formula	symmetry	theory	volumetric mass density [g/cc]	energy above the lowest-energy combination of other phases [meV per atom]	E_coh per atom [eV/atom]	density of states at the Fermi level [per eV per atom]
Sc4CS4	P-1	DFT (r2SCAN)	3.30	5	5.88	0.29